orthorhombic Sr₃SnOS₄ (Pnma, No. 62) by DFT (r2SCAN) => volumetric mass density 3.60 g/cc, energy above the convex hull of competing phases 172 meV atom⁻¹, cohesive energy of the solid 4.46 eV per atom
tetragonal Fe₂Al₂Si₃ (P4₂/n, No. 86) by DFT (r2SCAN) => E_form -0.18 eV per atom
tetragonal Mn₆FeIr₄Ga (I4̄m2, No. 119) by r2SCAN with spin-orbit coupling, self-consistent => self-consistent r2SCAN magnetocrystalline anisotropy constant K 4.75 MJ/m³, self-consistent r2SCAN magnetic anisotropy energy per magnetic atom 0.700 meV
grattarolaite (Fe₃O₃(PO₄)) (R3m, No. 160) by r2SCAN+U => bulk modulus B 155 GPa
tetragonal Be₆SiC₄ (P4̄m2, No. 115) by DFT (r2SCAN) => mean atomic volume 7.4 Å^3/atom
orthorhombic CrSeI (Pmmn, No. 59) by r2SCAN+rVV10 => mean atomic volume 27.4 Å^3/atom
orthorhombic YSbSe₄ (Pnma, No. 62) by HSE06+D3 => E_form -1.05 eV per atom
NiGaO3 (P-1) by r2SCAN+U => maximum magnetic moment on an individual atom 1.68 μ_B, μ_0M_s 0.00 T, magnetic energy difference ΔE = E_other − E_FM (lowest-energy other order) -3 meV per magnetic atom